{"compound": "cubic BaFeO3", "method": "r2SCAN", "remark": "doubtful", "spin polarisation near the Fermi level [%]": 32.26}
{"compound": "In1 Ni6 V1", "space_group": "P4/mmm, tetragonal", "system": "v_In (q = 0), 32-atom simulation cell", "method": "r2SCAN", "density of states within about 0.4 eV of the Fermi level [states/eV per atom]": 0.876}
{"compound": "Zr4I4Br3Cl", "space_group": "P1", "method": "r2SCAN+D3(BJ)", "remark": "doubtful", "mean electron mass [electron masses]": 0.88}
{"compound": "Ag1 In2 Na1 Te4", "space_group": "I-42m, tetragonal", "system": "(100) surface, t_film = 9.6 Å", "method": "HSE06", "surface energy [J/m²]": 0.50}
{"compound": "Mo1 N1 Na5 O4", "space_group": "Cmcm, orthorhombic", "system": "S_N, 1 in every 4 substituted", "method": "r2SCAN+D3(BJ)-ATM", "remark": "doubtful: differences from other cells or methods may come from unequal k-meshes, smearings or other settings", "largest spin moment on one atom [μB]": 0.503}
{"compound": "HfFe4Ge6", "space_group": "I-42m", "system": "(001) surface, 13.0 Å film", "method": "HISS", "electron affinity [eV]": 4.76}
{"compound": "In1 Pd14 Sb1", "space_group": "P4/mmm, tetragonal", "system": "V_Pd (q = 0) (site 1 of 5), 32-atom simulation cell", "method": "r2SCAN", "remark": "doubtful: the average over energy may be far from the value at the Fermi level itself, and can even change the other way", "density of states within about 0.4 eV of the Fermi level [states/eV per atom]": 1.018}
{"compound": "Ba2 Bi1 Hg1 Sb1", "space_group": "Cmc2_1, orthorhombic", "system": "(100) surface, t_film = 4.9 Å", "method": "HSE06", "electron affinity [eV]": 1.55}
{"compound": "Co1 Ir2 Mn1", "space_group": "I-4m2, tetragonal", "system": "(100) surface, t_film = 7.3 Å", "method": "mBEEF", "density of states within about 0.2 eV of the Fermi level [states/eV per atom]": 0.862, "spin polarisation near the Fermi level [%]": 1.67, "largest spin moment on one atom [μB]": 3.990}
{"compound": "In4 Sn5", "space_group": "I4/mmm, tetragonal", "system": "V_In (q = 0), 27-atom simulation cell", "method": "r2SCAN", "density of states within about 0.4 eV of the Fermi level [states/eV per atom]": 0.456}
{"compound": "Cd2 Pb4 Se5 Te1", "space_group": "P-3m1, trigonal", "method": "HSE06", "lattice constant a [Å]": 4.295, "lattice constant c [Å]": 21.02, "density [g/cm³]": 7.794, "mean distance to the nearest neighbour [Å]": 3.011, "shortest distance between two atoms [Å]": 2.901}
{"compound": "C2 Nb1 W1", "space_group": "Imm2, orthorhombic", "method": "PBEsol", "volume [Å³ per atom]": 10.8}
{"compound": "Mn3 Sb1", "system": "thin (111)-oriented layer, thickness ~9 Å, Ni replacing the outermost Mn atoms", "method": "PBEsol", "density of states within about 0.2 eV of the Fermi level [states/eV per atom]": 1.129, "spin polarisation near the Fermi level [%]": -44.08, "largest spin moment on one atom [μB]": 2.258}
{"compound": "In2PAs", "space_group": "R3m", "system": "Si substituting for P (site 1 of 4), 1 in 12", "method": "r2SCAN", "lattice constant a [Å]": 4.252, "lattice constant c [Å]": 83.32, "mean distance from the doped site to its 4 nearest neighbours [Å]": 2.572, "change in volume per atom [%]": 0.297}
{"compound": "Sn5Se5S", "space_group": "C2/m", "method": "PBEsol", "energy of formation [eV per atom]": -0.40}
{"compound": "Al12 Nb3 Ta1", "space_group": "P2/m, monoclinic", "system": "Ni_Al (site 1 of 6), 1 in every 24 substituted", "method": "HSEsol", "density of states within about 0.4 eV of the Fermi level [states/eV per atom]": 0.218, "spin polarisation near the Fermi level [%]": -2.95, "net spin moment of the cell [μB]": 1.133, "largest spin moment on one atom [μB]": 0.922}
{"compound": "Pb19 S15 Se6 Sn2", "space_group": "P1, triclinic", "system": "near configuration", "method": "CHGNet 0.3.0 (machine-learned potential)", "interaction energy of the pair (negative for attraction) [eV]": 0.006}
{"compound": "Hf4FePt", "space_group": "P4/mcc", "system": "(101) surface, 4.2 Å film", "method": "r2SCAN", "mean distance to the nearest neighbour [Å]": 2.494, "distance between the film's outermost nuclei [Å]": 2.562, "shortest distance between two atoms [Å]": 2.355}
{"compound": "Ba2 F1 O3 Y1", "space_group": "P4/nmm, tetragonal", "method": "BLYP", "remark": "without LO-TO splitting", "top optical phonon [cm⁻¹]": 536}
{"compound": "Cu2 In1 S2 Se1", "space_group": "Cc, monoclinic", "system": "Sb_Se, 1 in every 6 substituted", "method": "r2SCAN", "substitution energy [eV]": 1.21}
{"compound": "CaF2", "space_group": "Fm-3m", "system": "(311) surface, 6.5 Å film", "method": "SevenNet-0+D3(BJ) (machine-learned potential)", "surface energy [J/m²]": 1.04, "experiment": "CaF2 (Fm-3m): surface energy = 0.45 J/m² (experimental)"}
{"compound": "Al3GaP2Sb2", "space_group": "Pm", "method": "PET-OMAD-S (machine-learned potential)", "energy of formation [eV per atom]": -0.25}
{"compound": "Fe1 Pt2", "space_group": "I4/mmm, tetragonal", "system": "(101) surface, t_film = 13.2 Å", "method": "rVV10", "density of states within about 0.2 eV of the Fermi level [states/eV per atom]": 0.841, "spin polarisation near the Fermi level [%]": -19.81, "largest spin moment on one atom [μB]": 3.019}
{"compound": "copper aluminum diselenide", "space_group": "P4_2/m, tetragonal", "system": "Zn_Cu, 1 in every 8 substituted", "method": "LC-ωPBE", "net spin moment of the cell [μB]": 1, "largest spin moment on one atom [μB]": 0.293}